Calculated properties

α-Sr2VO4 (I4/mmm)
functional: HSE
magnetization M: 0.14 μ_B/atom

K6MnS4 (P63mc)
functional: r²SCAN+rVV10
magnetization M: 0.00 μ_B/atom

Li2NiSn (F-43m)
functional: r²SCAN
magnetization M: 0.00 μ_B/atom

Ti3ReCu (I4mm)
functional: r²SCAN
magnetization M: 0.04 μ_B/atom

V2SiO7 (C2)
functional: GGA-PBE
magnetization M: 0.00 μ_B/atom

Bi2O2Te (bismuth oxytelluride) (I4/mmm)
functional: r²SCAN
magnetization M: 0.00 μ_B/atom

Ca3La2O6 (C2/m)
functional: r²SCAN
magnetization M: 0.00 μ_B/atom

α-thorium orthosilicate
functional: GGA-PBE
magnetization M: 0.00 μ_B/atom

thortveitite-type calcium pyroarsenate
functional: r²SCAN
magnetization M: 0.00 μ_B/atom

AgTcF7 (P-1)
functional: r²SCAN+rVV10
magnetization M: 0.33 μ_B/atom

V3Fe3BeB2 (P-62m)
functional: GGA-PBE
magnetization M: 0.04 μ_B/atom

TlInS2 (thallium indium disulfide) (P-6m2)
functional: r²SCAN+rVV10
magnetization M: 0.00 μ_B/atom

Sr2ScOsO6 (P21/m)
functional: r²SCAN
magnetization M: 0.00 μ_B/atom

CsRh4Zn2As2 (P4/mmm)
functional: r²SCAN
magnetization M: 0.00 μ_B/atom

AgFeI4 (I-42m)
functional: r²SCAN+rVV10
magnetization M: 0.00 μ_B/atom

TaRu (P4/mmm)
functional: GGA-PBEsol
magnetization M: 0.00 μ_B/atom

BaZn2Ga2 (I4/mmm)
functional: r²SCAN
magnetization M: 0.00 μ_B/atom

MgHfBi (P4/nmm)
functional: GGA-PBE
magnetization M: 0.00 μ_B/atom

Sb2O5 (antimony(V) oxide) (Cc)
functional: r²SCAN
magnetization M: 0.00 μ_B/atom

LiCuAl2Se4 (I-4)
functional: r²SCANh
magnetization M: 0.00 μ_B/atom

SrHg (Pm-3m)
functional: GGA-PBE
magnetization M: 0.00 μ_B/atom

Cs2TeF6 (P-3m1)
functional: r²SCAN
magnetization M: 0.00 μ_B/atom

LiTcO4 (lithium pertechnetate) (P21/c)
functional: r²SCAN
magnetization M: 0.00 μ_B/atom

Ac2HfN2Se2 (I4/mmm)
functional: r²SCAN+rVV10
magnetization M: 0.00 μ_B/atom

GdAlB4 (Cmmm)
functional: r²SCAN
magnetization M: 0.00 μ_B/atom

InSiI5 (C2/c)
functional: r²SCAN+rVV10
magnetization M: 0.00 μ_B/atom

K2Mo2O5(C2O4)2·2H2O (P21/c)
functional: r²SCAN+U+rVV10
magnetization M: 0.00 μ_B/atom

mackinawite (FeS) (P4/nmm)
functional: r²SCAN+rVV10
magnetization M: 0.00 μ_B/atom

Li2MgGa (F-43m)
functional: GGA-PBE
magnetization M: 0.00 μ_B/atom

Fe5Ti3O12 (P1)
functional: r²SCAN
magnetization M: 0.60 μ_B/atom

Pt3Tl (Pm-3m)
functional: r²SCAN
magnetization M: 0.00 μ_B/atom

Ti3Nb2RhSn3 (P63/mcm)
functional: r²SCAN
magnetization M: 0.07 μ_B/atom